DFT results

An O atom (bonded to 2 In and 1 Ga; 3.13 Å from the defect) at an O vacancy holding one H (charge -1; as H on metal; the missing O was bonded to 2 In and 1 Ga; nearest metals Ga at 1.5 Å, In at 1.8 Å, In at 2.3 Å, Zn at 3.1 Å and Zn at 3.2 Å) in non-crystalline InGaZnO4 formed by cooling at 3 kelvin per picosecond was studied in HSE06 on r²SCAN geometries (remark: such values missed their lab check; a learned potential made the glass; it may ionize in a larger cell; metals trap two of the electrons, and in HSE06 such forms are almost never as stable as charge +1), where its quadrupole coupling C_Q of ¹⁷O equals 4.89 MHz.